formula  space group  case  method  remark  surface energy per unit area [J/m²]
Ag5Al2(110)  I4/mmm  t_film = 4.3 Å  PBEsol  -  1.09
AgCuZn2(100)  I-4m2  t_film = 5.6 Å  PBEsol  -  1.32
Cu5Pt7(010)  C2/m  t_film = 4.0 Å  r2SCAN  -  2.13
InPtSr(001)  P213  t_film = 14.0 Å  HSE06  doubtful: it includes the strain energy of another functional's geometry  0.75
Fe3Mn2Pd(010)  C2/m  t_film = 7.0 Å  r2SCAN  doubtful: it includes the strain energy of another functional's geometry  1.41
LiSnAs  R-3m  (10-11) surface, 14.4 Å film  LDA  doubtful: it includes the strain energy of another functional's geometry  0.51
thortveitite-type Ca2As2O7  C2/m  (110) surface, 16.6 Å film  r2SCAN  doubtful: the cells may differ in a second way, such as a distortion that only some of them made, so their differences needn't come from the stated change  0.59
Ti3ZnAl  Cmcm  (110) surface, 7.6 Å film  LDA  doubtful: it includes the strain energy of another functional's geometry  2.22
KPZn(11-20)  P-6m2  t_film = 8.1 Å  r2SCAN  -  0.58
Li3O4U(100)  I4/mmm  t_film = 4.4 Å  PBEsol  -  0.63
Hf5MoRu4  P4/mmm  (110) surface, 6.8 Å film  PBEsol  -  2.60
GeSc2Te4(100)  I-4m2  t_film = 5.9 Å  LDA  doubtful: it includes the strain energy of another functional's geometry  0.32
Ba2O4Sc(001)  I4/mmm  t_film = 6.6 Å  MACE-MPA-0 (machine-learned potential)  -  0.35
Y2Pt2Sn  P4/mbm  (100) surface, 7.6 Å film  MACE-MPA-0 (machine-learned potential)  -  1.25
AlCu2InSe4(100)  I-42m  t_film = 8.5 Å  r2SCAN  doubtful: it includes the strain energy of another functional's geometry  0.76
GeIn2N4Zn(100)  I-42m  t_film = 7.1 Å  PBEsol  -  2.45